1. clean monoclinic HfO₂(-111) slab, Cl atom (in Cl5W; bonded to W, and to Hf of the surface; one of 2 alike) of reacted WCl6 (split into Cl5W (on Hf and O) and Cl (on Hf)), surface concentration Γ = 0.76 nm⁻²: HSE06 ΔSCF on r2SCAN+rVV10 geometries (remark: not checked against measurements; other products may be lower) chemical shift ΔEb of the chlorine 2p3/2 binding energy relative to chlorine bonded to tungsten in WCl₆ vapour -1.59 eV
2. amorphous SiO₂ bearing 4.1 OH groups per square nanometer, Cl atom (in Cl3Ta; bonded to Ta; accepting an H bond from O; Cl-Ta 2.33 Å; one of 2 alike) of the adsorbed product of the step O-H* + O-TaCl4* → (O)2TaCl3* + HCl (earlier: TaCl5 binds at O-H and loses Cl as HCl), surface concentration Γ = 0.69 nm⁻²: PBEsol ΔSCF on r2SCAN+rVV10 geometries (remark: not checked against measurements; one small patch, and a learned potential made the glass; the surface is metastable, as it has a lower form; the product may have lower forms) core-level Cl 2p3/2 binding-energy shift relative to Cl bonded to Ta in gaseous TaCl₅, a mean over 5 such atoms -0.50 eV